Computed values

We ran HSE06 on YSH (P6̄m2, No. 187) (+1.6% equibiaxial strain in (112̄0), other strain components zero) and found that its calculated bandgap energy is 2.6 eV. When CaO₂ (Immm, No. 71) (under 5 GPa pressure) is calculated with HSEsol, the calculated lowest direct bandgap is 4.526 eV.